{"compound": "orthorhombic Tb₃BiO₇", "space_group": "Cmcm", "method": "HSE", "formation energy [eV/atom]": -2.80}
{"compound": "trigonal Ba₄Sr₄Ca₄H₅F₁₉", "space_group": "P3m1", "method": "HSE", "formation energy [eV/atom]": -3.31}
{"compound": "monoclinic ZrCo₂Be₂", "space_group": "C2/m", "method": "r²SCAN", "formation energy [eV/atom]": -0.16}
{"compound": "tetragonal ZrAgH", "space_group": "P4/nmm", "method": "r²SCAN", "formation energy [eV/atom]": -0.30}
{"compound": "monoclinic MnAs₂O₄", "space_group": "C2", "method": "r2SCAN+U", "formation energy [eV/atom]": -1.59}
{"compound": "triclinic LiMg₇AlV₆O₁₅", "space_group": "P1", "method": "r2SCAN+U", "formation energy [eV/atom]": -2.65}
{"compound": "triclinic Gd₁₂Al₁₇Si₃O₄₅N₃", "space_group": "P1", "method": "r²SCAN", "formation energy [eV/atom]": -3.35}
{"compound": "tetragonal Ag₁₀Tc(PO₄)₄F", "space_group": "I-4", "method": "r²SCAN", "formation energy [eV/atom]": -1.30}
{"compound": "tetragonal Ta₂Ni₂Pt", "space_group": "I4/mmm", "method": "r²SCAN", "formation energy [eV/atom]": -0.31}
{"compound": "cubic Ti₂RuAl", "space_group": "Fm-3m", "method": "r²SCAN", "formation energy [eV/atom]": -0.48}
{"compound": "ZnAlPS", "space_group": "Pna21", "method": "r²SCAN", "formation energy [eV/atom]": -0.84}
{"compound": "rhombohedral Mg₆Ti₉N₁₆", "space_group": "R-3m", "method": "r²SCAN", "formation energy [eV/atom]": -1.58}